DFT results

r²SCAN run on RhPd₂In₄ (I4/mmm) finished: maximum ρλ over the transport axes = 10.8 ×10⁻¹⁶ Ω m²
r²SCAN+rVV10 run on InBrCl₂ (P1̄) finished: me* (11° from [111̄]) = 0.47 m_0, me* (14° from [11̄1]) = 0.54 m_0, me* (12° from [111]) = 0.57 m_0